Calculated properties

1. Cu15Al4 [P4/mmm]: DFT-PBEsol electronic density of states near the Fermi level (within about 0.4 eV) 0.313 states/eV per atom